Calculated properties

HISS run on rhombohedral Hg2Zn3STe4 (R3m, rhombohedral) finished: mean electron mass = 0.10 m_e
PBEsol+D3(BJ) run on rhombohedral calcium magnesium telluride CaMgTe2 (R-3m, rhombohedral) finished: mean electron mass = 0.29 m_e
HSE run on rhombohedral ordered PbSe0.8Te0.2 (R-3m, rhombohedral) (remark: doubtful) finished: mean electron mass = 0.14 m_e
GGA-PBEsol run on trigonal LaHgO6I (P312, trigonal) finished: mean electron mass = 0.55 m_e
GGA-PBEsol run on monoclinic ordered Si0.75Ge0.25N (Pm, monoclinic) finished: mean electron mass = 0.42 m_e
rev-vdW-DF2 run on trigonal Mg2In2S3Te2 (P-3m1, trigonal) finished: mean electron mass = 0.30 m_e
LDA run on hexagonal CdPbSSe (P-6m2, hexagonal) finished: mean electron mass = 0.10 m_e
GGA-PBEsol run on Sr2HfZrO6 (I4/m) finished: mean electron mass = 0.67 m_e
r²SCAN run on trigonal SrGaPO (P3m1, trigonal) finished: mean electron mass = 0.30 m_e
r²SCAN run on Y2TeH4 (R-3m) (remark: doubtful) finished: mean electron mass = 0.61 m_e
r²SCAN run on orthorhombic indium gallium aluminum antimonide InGaAl2Sb4 (Pmm2, orthorhombic) finished: mean electron mass = 0.14 m_e
HSE run on trigonal cesium lanthanum lead fluoride CsLaPbF6 (P3, trigonal) finished: mean electron mass = 1.44 m_e
r²SCAN run on Ga6NP5 (Pmm2) finished: mean electron mass = 0.14 m_e
r²SCAN run on rhombohedral strontium lanthanum oxide Sr3La4O9 (R32, rhombohedral) finished: mean electron mass = 0.54 m_e
AM05 run on rhombohedral KLi6AsO6 (R-3m, rhombohedral) finished: mean electron mass = 0.50 m_e
r²SCAN run on orthorhombic strontium magnesium antimonide Sr2MgSb2 (Cmc21, orthorhombic) finished: mean electron mass = 0.31 m_e